First-principles data

| formula | symmetry | system | theory | remark | CBM effective mass [m0] |
|---|---|---|---|---|---|
| Ba2YO3F | No. 129 | - | TM | - | 0.70 |
| NiAsO4 | No. 109 | - | HSE06 hybrid DFT | doubtful | 1.35 |
| K3Au3As2 | No. 166 | - | LAK | doubtful | 0.38 |
| Sr2AlGeP | No. 11 | - | DFT-LDA | doubtful: the gap is so narrow that the bands may be inverted | 0.41 |
| Re2S3Se | P-1 | sheet, 2 layers | r2SCAN+D3(BJ) | - | 0.65 |
| BSi2As | No. 122 | - | r2SCAN meta-GGA | doubtful: the gap is so narrow that the bands may be inverted | 0.29 |
| MgGa2Se3Te | No. 5 | - | HSE06 hybrid DFT | - | 0.21 |
| Al5As2Sb3 | Cm | - | r2SCAN meta-GGA | doubtful | 0.38 |
| MgGa2S2Te2 | No. 1 | - | TASK | doubtful | 0.72 |
| YScN2 | Pmmm | - | r2SCAN meta-GGA | doubtful | 0.22 |
| BaTa2O6 | No. 12 | - | DFT-LDA | - | 1.02 |
| CsRbPb2Br6 | No. 123 | - | GGA-PBEsol | - | 0.19 |
| TeO3 | C2/m | sheet, 2 layers | r2SCAN+D3(BJ) | - | 0.45 |
| CdAlSbSe | No. 160 | - | r2SCAN meta-GGA | - | 0.12 |
| Tl5Cl3Br2 | No. 12 | - | DFT-LDA | - | 0.33 |
| Ba2SH2 | No. 164 | - | r2SCAN meta-GGA | - | 0.70 |